DFT results

SiMe3(NMe2) adsorbed on bare Si(100), with buckled dimers (p(2×2)), coverage 0.85 per nm², intact by r²SCAN+rVV10 (remark: this method missed its lab check) → energy of adsorption, negative when adsorption is favorable -1.70 eV
InCl3 adsorbed on α-quartz SiO2(0001) with 9.7 geminal silanols per nm², coverage 0.70 per nm², intact by r²SCAN+rVV10 (remark: this method missed its lab check; counts from the monomer, though the vapour can be largely dimers) → energy of adsorption, negative when adsorption is favorable -1.30 eV
H adsorbed on the clean a-HfO2 surface, surface coverage 0.84 /nm² by rev-vdW-DF2//r²SCAN+rVV10 (remark: not checked against measurements; one small patch, and a learned potential made the glass) → energy of adsorption, negative when adsorption is favorable -1.82 eV, adsorption energy using one-half the total energy of free H2 as the zero 0.61 eV
NiCp2 adsorbed on hydroxylated α-Al2O3(0001), with 15.3 bridging OH per nm², non-dissociative adsorption, θ = 0.73 nm⁻² by RPBE-D3//r²SCAN+rVV10 (remark: not checked against measurements) → energy of adsorption, negative when adsorption is favorable -0.79 eV